With r2SCAN+rVV10, we obtain for AgBi4Te7 (space group P-3m1) a ΔE<sub>f</sub> of -0.21 eV atom⁻¹.

Calculations on V5CrRu4 (space group P4/mmm) with r²SCAN yield a ΔE<sub>f</sub> of -0.29 eV atom⁻¹.

With r²SCAN, we obtain for Ba<sub>2</sub>Ir<sub>2</sub>Sn<sub>2</sub>B (space group C2/m, monoclinic) a ΔE<sub>f</sub> of -0.64 eV atom⁻¹.

Calculations on VCrPt14 (space group P4/mmm) with r²SCAN yield a ΔE<sub>f</sub> of -0.24 eV atom⁻¹.